Simulation summary

Q: What does r²SCAN+rVV10 give for Gd-doped wurtzite GaN with Gd on 4.17% of cation sites (σ = 0, single SQS configuration, Ga46Gd2N48) (remark: not checked against measurements)?
A: The longitudinal acoustic velocity along c (open circuit) is 7.75 km/s.

Q: What does r²SCAN+rVV10 give for wurtzite AlN with Zn on 16.7% of the cation sites and Zr on 16.7% of the cation sites ((0001) film at +1% biaxial strain, one quasi-random Al32Zn8Zr8N48 cell, single domain) (remark: not checked against measurements)?
A: The stiffness matrix element C11 is 304 GPa, the stiffness matrix element C12 is 135 GPa, the stiffness matrix element C13 is 121 GPa, the stiffness matrix element C33 is 243 GPa and the stiffness matrix element C44 is 98 GPa.

Task: estimate the HSE06 on r²SCAN geometries result for an In atom (bonded to 5 O at 2.04 to 2.33 Å) in non-crystalline In–Ga–Zn oxide with [In]:[Ga]:[Zn] = 10:1:1 (quenched, defect-free, sample ID 4) (remark: such values missed their lab check, which had only other elements; a learned potential made the glass).
Answer: C_Q(¹¹⁵In) 186 MHz

Task: estimate the r²SCAN+rVV10 result for Mo-for-Hf substitution in a freestanding 1T-phase HfS2 monolayer (remark: not checked against measurements).
Answer: formation energy when neutral (from bcc Mo and hcp Hf) 4.07 eV

Task: estimate the RPBE//rev-vdW-DF2 result for breakdown of CHCHCCHCHCHC already adsorbed on rhodium (111) into CCHCHCHC* and C2H2*.
Answer: transition-state energy relative to the adsorbed reactant 1.04 eV

Task: estimate the RPBE//rev-vdW-DF2 result for the reaction Mo((CH3)3CN)2Cl2* → Mo((CH3)3CN)2Cl* + Cl* on Mo(110) (remark: this method puts whole depositions too far uphill).
Answer: energy change of the surface reaction, each species adsorbed on its own -0.11 eV

Task: estimate the ωB97M-V without VV10//ωB97X-D3(BJ) result for gaseous Mo(EtCp)(CO)2 (name: dicarbonyl(ethylcyclopentadienyl)molybdenum).
Answer: μ 3.90 D

Q: What does transition-state theory on r²SCAN+rVV10 give for the reaction HfCl4 → HfCl3* + Cl* at a full inhibitor layer of isopropanol (bound by iPrOH → C3H7O* + ½ H2; 4.0 per nm²) on bare W(110) (1.48 nm² cell, gas at 10 Pa) (remark: not checked against measurements; from a constrained structure, not a true saddle; the inhibitors move aside, over an unknown barrier; the product can fall back, so it assumes a further step that takes 1 s; the top may be a constrained point on the way into the layer; with estimated vibrations)?
A: The log10 of net reaction events per site per second at 150 °C, disregarding competing reactions is -5.9, the log10 of net reaction events per site per second at 250 °C, disregarding competing reactions is -4.9 and the log10 of net reaction events per site per second at 350 °C, disregarding competing reactions is -4.9.

Q: What does ωB97M-V/SMD//B3LYP-D4 with no outer waters give for the aqueous equilibrium [GeF3(OH)2]⁻ + HF ⇌ [GeF4(OH)(H2O)]⁻ (remark: not checked against measurements, and ωB97M-V/SMD's mean absolute error on binding constants is 8.1 log units)?
A: The log K at 25 °C is 3.9 and the ΔrG° at 25 °C is -22.1 kJ/mol.

Q: What does HSE06 on r²SCAN geometries give for an O atom (bonded to 2 In and 1 Ga at 1.83 to 2.11 Å) in non-crystalline In–Ga–Zn oxide with [In]:[Ga]:[Zn] = 2:2:1 (quenched, defect-free, sample ID 8) (remark: such values missed their lab check; a learned potential made the glass)?
A: The NQCC C_Q for ¹⁷O is 6.35 MHz.

Q: What does HSE06 on r²SCAN geometries give for an O atom (bonded to 4 In; 3.82 Å from the defect) at an O vacancy holding one H (charge -1; as H on metal; the missing O was bonded to 1 Ga and 2 Zn; nearest metals Zn at 2.0 Å, Zn at 2.0 Å, Ga at 2.1 Å, In at 2.6 Å and Ga at 3.3 Å) in non-crystalline In–Ga–Zn oxide with [In]:[Ga]:[Zn] = 5:1:3 (remark: such values missed their lab check; a learned potential made the glass; metals trap two of the electrons, and in HSE06 such forms are almost never as stable as charge +1)?
A: The NQCC C_Q for ¹⁷O is 0.97 MHz.

Task: estimate the PBEsol on HSE06 geometries result for germanium incorporated on the titanium sublattice in anatase (TiO2) (charge +1, spin 1/2, about Cs symmetry, nucleus: O with 1 Ge at 1.97 Å and 2 Ti at 2.09 to 2.30 Å, with the most spin).
Answer: ¹⁷O A_iso -25.7 MHz, anisotropic ¹⁷O hyperfine coupling constant b (A∥ = a + 2b) -93.6 MHz, CQ(¹⁷O) -8.48 MHz and Voronoi spin population of the atom 0.640 electrons